Crystal; Functional; Remark; Maximum zone-center phonon frequency (no LO-TO splitting) [cm^-1]
L12 scandium trialuminide; PET-OMAD-S (machine-learned potential); without LO-TO splitting; 327